compound  symmetry  system  method  remark  distance from hafnium to the closest oxygen atom (lesser of 2 distinct values) [Å]  d_min(Hf–O), higher of 2 distinct values [Å]
monoclinic hafnium oxide(010) surface  #14  baddeleyite structure, axes a < b < c, β = 100°, 15.5 Å slab, relaxed in the 1×1 cell, cut between atomic planes 0.08 Å apart, with O outermost on both sides, for the Hf atom 1.06 Å below the outermost atom  r2SCAN  may depend on the slab's thickness; the slab may have begun to change phase, so it may depend on the thickness  1.972  1.982